Computed values

Task: estimate the PET-OMat-S (machine-learned potential) result for WMo (space group I4_1/amd).
Answer: relative energy E_rel (reference: Cmmm ordering) 0.044 meV per atom

Task: estimate the GFN1-xTB (tight binding) result for HfTi3O8 (space group Imm2).
Answer: relative energy E_rel (reference: Cmmm ordering) -3.240 meV per atom

Q: What does PBE give for Mg3ZnF8 (space group Imm2)?
A: The relative energy E_rel (reference: Cmmm ordering) is -0.107 meV per atom.